We ran PET-OMat-S (machine-learned potential) on Te-site Ge (Ge(Te)) in MgTe (space group F-43m) (on 1 of 16 sublattice sites) and found that its energy of substitution is 3.6 eV. We ran DFT-PBEsol on Si-site Ga (Ga(Si)) (site 2 of 2) in Pd2Si (space group P31m) (on 1 of 9 sublattice sites) and found that its energy of substitution is 0.2 eV. When Cd substituting for In in Hf2Pd3In (space group P-3m1) (1 in 6) is calculated with PET-OMAD-S (machine-learned potential), the energy of substitution is 0.2 eV. We ran DFT-r2SCAN on C substituting for Ge in GeSi7 (space group P2/c) (1 in 4) and found that its energy of substitution is 1.1 eV. We ran DFT-PBEsol on Pb substituting for Sc (site 2 of 2) in Y2Sc2GaN5 (space group R3m) (1 in 6) and found that its energy of substitution is 6.8 eV. When In-site Fe (Fe(In)) (4-fold site) in In3S4 (space group I41/amd) (on 1 of 12 sublattice sites) is calculated with r2SCAN+rVV10, the energy of substitution is -0.4 eV. When N-site B (B(N)) in Zn3Hf3N (space group Fd-3m) (on 1 of 4 sublattice sites) is calculated with MACE-MPA-0 (machine-learned potential), the energy of substitution is 2.7 eV. When Ge-site Be (Be(Ge)) in Hf2Ge (space group I4/mcm) (on 1 of 8 sublattice sites) is calculated with DFT-HSE06, the energy of substitution is 1.9 eV.